DFT results

amorphous InGaO_x (In/Ga = 1/2), O atom (bonded to 1 In and 2 Ga; 2.76 Å from the defect) at interstitial H (charge -1; as H on metal; nearest metals Ga at 1.7 Å, In at 1.9 Å, Ga at 3.0 Å, Ga at 3.3 Å and In at 3.3 Å); HSE06 on r2SCAN geometries (remark: such values missed their lab check; a learned potential made the glass; usually not the lowest form at this charge); quadrupole coupling C_Q of ¹⁷O 5.14 MHz
amorphous GaZnO_x (Ga/Zn = 5/1), O atom (bonded to 3 Ga at 1.81 to 2.03 Å), defect-free quenched configuration #4; r2SCAN with semicore states (remark: such values missed their lab check; a learned potential made the glass); quadrupole coupling C_Q of ¹⁷O 5.27 MHz
amorphous In-Ga oxide (In:Ga = 2:1), O atom (bonded to 2 In and 1 Ga; 3.08 Å from the defect) at an O vacancy (charge +2; the missing O was bonded to 2 In and 1 Ga; nearest metals In at 2.0 Å, In at 2.1 Å, Ga at 2.4 Å, In at 2.9 Å and Ga at 3.4 Å); LAK on r2SCAN geometries (remark: such values missed their lab check; a learned potential made the glass; includes a lasting rearrangement of the glass); quadrupole coupling C_Q of ¹⁷O 5.50 MHz
amorphous oxide with a metal composition of In:Ga:Zn = 2:3:1, O atom (bonded to 3 Ga at 1.84 to 1.90 Å), defect-free quenched configuration #7; r2SCAN with semicore states (remark: such values missed their lab check; a learned potential made the glass); quadrupole coupling C_Q of ¹⁷O 6.04 MHz
non-crystalline InGaZnO4, O atom (bonded to 1 In and 1 Ga; to 2 In and 1 Ga without the defect; 1.67 Å from the defect) at interstitial H (charge +1; as a hydroxyl; nearest metals Ga at 2.5 Å, Ga at 2.5 Å, In at 2.8 Å, In at 2.8 Å and Ga at 3.2 Å); r²SCAN (remark: such values missed their lab check; a learned potential made the glass; includes a lasting rearrangement of the glass; the sign means little, as η is near 1); quadrupole coupling C_Q of ¹⁷O 5.34 MHz; field-gradient asymmetry η 0.94
amorphous oxide with a metal composition of In:Ga:Zn = 3:1:1, O atom (bonded to 2 In, 1 Ga and 1 Zn; 2.82 Å from the defect) at interstitial H (charge -1; as a hydroxyl; nearest metals Zn at 2.3 Å, In at 2.4 Å, In at 2.5 Å, In at 3.0 Å and In at 3.2 Å); LAK on r2SCAN geometries (remark: such values missed their lab check; a learned potential made the glass; it may ionize in a larger cell; metals trap two of the electrons, and in HSE06 such forms are almost never as stable as charge +1); quadrupole coupling C_Q of ¹⁷O -3.28 MHz
amorphous In-Ga-Zn oxide (In:Ga:Zn = 4:1:1), O atom (bonded to 4 In at 2.06 to 2.25 Å), defect-free, quenched sample 6; LAK on r2SCAN geometries (remark: such values missed their lab check; a learned potential made the glass); quadrupole coupling C_Q of ¹⁷O 1.88 MHz
amorphous oxide with a metal composition of In:Ga:Zn = 2:1:3, O atom (bonded to 1 In and 3 Zn at 1.98 to 2.14 Å), defect-free quenched configuration #6; LAK on r2SCAN geometries (remark: such values missed their lab check; a learned potential made the glass); quadrupole coupling C_Q of ¹⁷O 2.14 MHz
amorphous InZnO_x (In/Zn = 5/1), O atom (bonded to 2 In and 1 Zn; to 2 In and 2 Zn without the defect; 1.55 Å from the defect) at an O vacancy holding two H (charge +2; as one H on metal and a hydroxyl; the missing O was bonded to 2 In and 1 Zn; nearest metals Zn at 1.9 Å, In at 2.3 Å, In at 2.5 Å, Zn at 2.7 Å and In at 3.4 Å); LAK on r2SCAN geometries (remark: such values missed their lab check; a learned potential made the glass); quadrupole coupling C_Q of ¹⁷O -3.59 MHz
amorphous InZnO_x (In/Zn = 1/2), O atom (bonded to 2 In and 2 Zn; to 1 In and 3 Zn without the defect; 2.46 Å from the defect) at an O vacancy holding one H (charge +1; as H on metal; the missing O was bonded to 1 In and 3 Zn; nearest metals Zn at 1.9 Å, Zn at 1.9 Å, In at 2.4 Å, Zn at 2.8 Å and In at 3.0 Å); HSE06 on r2SCAN geometries (remark: such values missed their lab check; a learned potential made the glass; includes a lasting rearrangement of the glass); quadrupole coupling C_Q of ¹⁷O -1.34 MHz
non-crystalline Ga2O3, O atom (bonded to 3 Ga; 3.12 Å from the defect) at interstitial H (charge +1; as a hydroxyl; nearest metals Ga at 2.5 Å, Ga at 2.5 Å, Ga at 2.6 Å, Ga at 2.8 Å and Ga at 2.8 Å); r²SCAN (remark: such values missed their lab check; a learned potential made the glass); quadrupole coupling C_Q of ¹⁷O 5.58 MHz; field-gradient asymmetry η 0.27
amorphous In2O3, O atom (bonded to 4 In at 2.09 to 2.35 Å), defect-free, quenched sample 6; r2SCAN with semicore states (remark: such values missed their lab check; a learned potential made the glass); quadrupole coupling C_Q of ¹⁷O -1.80 MHz
amorphous GaZnO_x (Ga/Zn = 1/1), O atom (bonded to 1 Ga and 2 Zn at 1.80 to 1.95 Å) (the 2nd highest in coupling of 3 such), defect-free quenched configuration #6; LAK on r2SCAN geometries (remark: such values missed their lab check; a learned potential made the glass); quadrupole coupling C_Q of ¹⁷O 4.40 MHz
amorphous InGaO_x (In/Ga = 3/1), O atom (bonded to 3 In and 1 Ga at 1.89 to 2.28 Å), defect-free quenched configuration #5; r2SCAN with semicore states (remark: such values missed their lab check; a learned potential made the glass); quadrupole coupling C_Q of ¹⁷O 1.66 MHz
amorphous oxide with a metal composition of In:Ga:Zn = 1:3:2, O atom (bonded to 1 In, 1 Ga and 2 Zn at 1.87 to 2.38 Å), defect-free quenched configuration #6; LAK on r2SCAN geometries (remark: such values missed their lab check; a learned potential made the glass); quadrupole coupling C_Q of ¹⁷O 4.15 MHz
amorphous InGaO_x (In/Ga = 1/1), O atom (bonded to 2 In and 1 Ga; 3.59 Å from the defect) at an O vacancy (charge +2; the missing O was bonded to 4 In; nearest metals In at 2.1 Å, In at 2.2 Å, In at 2.2 Å, In at 2.2 Å and Ga at 3.4 Å); r²SCAN (remark: such values missed their lab check; a learned potential made the glass); quadrupole coupling C_Q of ¹⁷O 5.53 MHz; field-gradient asymmetry η 0.27
amorphous oxide with a metal composition of In:Ga:Zn = 1:4:1, O atom (bonded to 2 Ga and 1 Zn; 2.69 Å from the defect) at an O vacancy holding one H (charge +1; as H on metal; the missing O was bonded to 1 In and 2 Ga; nearest metals Ga at 1.8 Å, Ga at 1.9 Å, In at 2.4 Å, Ga at 3.2 Å and Ga at 3.5 Å); HSE06 on r2SCAN geometries (remark: such values missed their lab check; a learned potential made the glass); quadrupole coupling C_Q of ¹⁷O -5.31 MHz
amorphous In-Ga-Zn oxide (In:Ga:Zn = 5:1:6), O atom (bonded to 3 In and 1 Zn; 2.47 Å from the defect) at two interstitial H from a split H2 (charge 0; as one H on metal and a hydroxyl; the metals nearest to either H are Zn at 1.7 Å, Zn at 1.8 Å, In at 2.7 Å, Zn at 2.7 Å and Zn at 2.7 Å); r²SCAN (remark: such values missed their lab check; a learned potential made the glass); quadrupole coupling C_Q of ¹⁷O 3.26 MHz; field-gradient asymmetry η 0.38
amorphous InGaO_x (In/Ga = 1/5), O atom (bonded to 3 Ga; 3.73 Å from the defect) at an O vacancy holding one H (charge +1; as H on metal; the missing O was bonded to 1 In and 2 Ga; nearest metals Ga at 1.9 Å, Ga at 2.1 Å, In at 2.2 Å, Ga at 3.6 Å and Ga at 3.6 Å); LAK on r2SCAN geometries (remark: such values missed their lab check; a learned potential made the glass); quadrupole coupling C_Q of ¹⁷O 4.99 MHz
amorphous GaZnO_x (Ga/Zn = 1/2), O atom (bonded to 4 Zn; 3.28 Å from the defect) at an O vacancy holding one H (charge +1; as H on metal; the missing O was bonded to 1 Ga and 2 Zn; nearest metals Ga at 1.8 Å, Zn at 1.9 Å, Zn at 2.4 Å, Zn at 3.3 Å and Zn at 3.4 Å); LAK on r2SCAN geometries (remark: such values missed their lab check; a learned potential made the glass); quadrupole coupling C_Q of ¹⁷O 2.35 MHz
amorphous GaZnO_x (Ga/Zn = 2/1), O atom (bonded to 2 Ga and 2 Zn; 2.47 Å from the defect) (the lower in coupling of 2 such) at an O vacancy with one H 2.5 Å away (charge -1; as H on metal; the missing O was bonded to 2 Ga and 2 Zn; the metals nearest to the vacant site are Zn at 1.6 Å, Ga at 2.1 Å, Ga at 2.2 Å, Zn at 2.4 Å and Ga at 3.6 Å); LAK on r2SCAN geometries (remark: such values missed their lab check; a learned potential made the glass; metals trap two of the electrons); quadrupole coupling C_Q of ¹⁷O -3.00 MHz
amorphous oxide with a metal composition of In:Ga:Zn = 10:1:1, O atom (bonded to 2 In, 1 Ga and 1 Zn; 3.16 Å from the defect) at an O vacancy (charge 0; the missing O was bonded to 2 In and 1 Ga; nearest metals In at 1.7 Å, Ga at 1.8 Å, In at 2.6 Å, Zn at 3.7 Å and Ga at 3.8 Å); HSE06 on r2SCAN geometries (remark: such values missed their lab check; a learned potential made the glass); quadrupole coupling C_Q of ¹⁷O -2.86 MHz
amorphous oxide with a metal composition of In:Ga:Zn = 1:1:4, O atom (bonded to 4 Zn; 2.92 Å from the defect) at interstitial H (charge -1; as a hydroxyl; nearest metals Zn at 2.3 Å, Zn at 2.5 Å, Zn at 2.5 Å, Zn at 2.6 Å and Ga at 2.9 Å); LAK on r2SCAN geometries (remark: such values missed their lab check; a learned potential made the glass; it may ionize in a larger cell; metals trap two of the electrons, and in HSE06 such forms are almost never as stable as charge +1; includes a lasting rearrangement of the glass); quadrupole coupling C_Q of ¹⁷O -1.72 MHz
amorphous oxide with a metal composition of In:Ga:Zn = 2:1:1, O atom (bonded to 3 In; 2.69 Å from the defect) at an O vacancy holding two H (charge 0; as two H on metals; the missing O was bonded to 3 In; nearest metals In at 1.9 Å, In at 2.1 Å, In at 2.3 Å, In at 3.1 Å and Ga at 3.4 Å); HSE06 on r2SCAN geometries (remark: such values missed their lab check; a learned potential made the glass); quadrupole coupling C_Q of ¹⁷O 4.08 MHz